Simulation summary

compound, space group, system, functional, remark, ¹³⁹La Fermi contact hyperfine coupling [MHz], axial component T of the ¹³⁹La A-tensor (A∥ = a_iso + 2T) [MHz]
hexagonal lanthana, P-3m1, "(N_{O}–N_{O}) defect complex, charge +1, spin 1/2, on the O site with 6 La at a mean 2.73 Å and the O site with 4 La at a mean 2.39 Å, about Cs symmetry, nucleus: La with 6 O at 2.33 to 2.73 Å and 1 N at 2.91 Å, 2.91 Å from the atom with the most spin, mean of 2 alike", HSE06, this charge is never the stable one; the isotropic part lacks core polarization, -1.43, 2.52